{"formula": "Ga4TeSe3", "sg": "Pmn21, No. 31", "case": "neutral tellurium vacancy defect (v_Te), 32-atom host supercell, chemical potentials taken from the elemental phases", "xc": "HSE06+D3(BJ)", "remark": "doubtful: it includes the strain energy of another functional's geometry", "defect formation enthalpy ΔHf [eV]": 3.16}
{"formula": "Mn4CrNb5", "sg": "P4/mmm, No. 123", "case": "(101)-oriented surface, film thickness 11.9 Å", "xc": "r2SCAN", "magnetic moment [μ_B/atom]": 0.50}
{"formula": "Rh3W", "sg": "P63/mmc, No. 194", "case": "gallium on the tungsten site (Ga_W), x_Ga = 8.33%", "xc": "HSE06", "density of states within about 0.4 eV of the Fermi energy [states/eV per atom]": 0.514}
{"formula": "A15 IrCr3", "xc": "r²SCAN+rVV10", "density of states within about 0.4 eV of the Fermi energy [states/eV per atom]": 1.300}